crystal & symmetry & case & method & result \\
\hline
CoPd$_{2}$Ge$_{7}$Sb & P1 & - & HSE06 & calculated band gap 0.00 eV \\
Ca2Au3Al4Si2 & Cmmm & (110) surface, 4.1 Å film & r²SCAN & WF 3.98 eV \\
alpha-cristobalite aluminium phosphate & - & $\mathrm{Pb_{Al}}$, 1 of 4 replaced & GGA-PBEsol & substitution energy 6.46 eV \\
IrRh3Cu3 & P63/m & (0001) surface, 4.3 Å film & GGA-PBEsol & density of states within about 0.2 eV of the Fermi energy 1.387 states/eV per atom \\